Computed values

Compound & Symmetry & Theory & Density of states N(E) averaged over approximately E$_F$ ± 0.4 eV [states/eV per atom] \\
\hline
Al$_2$NP & Pmm2 & MVS & 0.029 \\